DFT results

When ordered In0.4Al0.6P (Imm2, #44) (+1% biaxial strain in the (100) plane) is calculated with PBEsol (remark: doubtful), the ε∞ (isotropic average) is 9.340.
In experiments on CsCl (Fm-3m), the refractive index is 1.534 (rock-salt, at 589 nm, high-temperature phase). In experiments on CsCl (Pm-3m), the electronic permittivity is 2.6 (table mostly at 300 K). When rock-salt CsCl is calculated with r2SCAN+D4, the ε∞ (isotropic average) is 2.336, the polarization-averaged long-wavelength refractive index is 1.528 and the Δn (ne − no) is 0.000.
When cubic ZrCs2I6 (-1.6% biaxial strain in the (001) plane) is calculated with PBEsol, the ε∞ (isotropic average) is 4.928 and the polarization-averaged long-wavelength refractive index is 2.220.
We ran PBE on Be2LuN2Cl (P-6m2) and found that its ε∞ (isotropic average) is 6.163 and its polarization-averaged long-wavelength refractive index is 2.482.
As measured, unstrained NaNO3 (nitratine, R-3c) has a refractive index of 1.5 (at 589 nm, mean refractive index). When NaNO3 (R32) (+6.75% shear strain between [1-100] and [0001]) is calculated with LDA, the ε∞ (isotropic average) is 2.388 and the polarization-averaged long-wavelength refractive index is 1.545.
We ran PBEsol on TiGeO4 (Cmmm, #65) (-0.5% biaxial strain in the (010) plane) (remark: doubtful) and found that its ε∞ (isotropic average) is 5.944.
When vacancy-ordered double perovskite Rb2SnBr6 (Fm-3m) is calculated with PBE, the ε∞ (isotropic average) is 3.266, the polarization-averaged long-wavelength refractive index is 1.807 and the Δn (ne − no) is 0.000.
We ran PBE+D3(BJ) on zincblende MgTe and found that its ε∞ (isotropic average) is 5.565, its polarization-averaged long-wavelength refractive index is 2.359 and its Δn (ne − no) is 0.000.
We ran PBE on α-Li3N (-3% biaxial strain in the (10-10) plane) and found that its ε∞ (isotropic average) is 5.853.
In the lab, unstrained GaP (F-43m) shows an electronic permittivity of 9.11 (300 K). When wurtzite GaP (P63mc) (+0.75% biaxial strain in the (0001) plane) is calculated with PBE (remark: doubtful), the ε∞ (isotropic average) is 10.45.
We ran PBE+D2 on Sr2H2ClBr (P4mm, #99) (at 16 GPa) and found that its ε∞ (isotropic average) is 4.349, its polarization-averaged long-wavelength refractive index is 2.086 and its Δn (ne − no) is 0.014.
We ran PBE on ZnSnO3 (R32) (remark: doubtful) and found that its ε∞ (isotropic average) is 4.964 and its polarization-averaged long-wavelength refractive index is 2.228.